First-principles data

Formula; Symmetry; Case; Functional; Surface energy [J/m2]
ScY₄Sb₅ (100); I4/m, no. 87; slab thickness = 19.1 Å; DFT-PBEsol; 0.87
Zn₅Ag₄Pd (101); P4/mmm, no. 123; slab thickness = 9.1 Å; DFT (r2SCAN); 1.22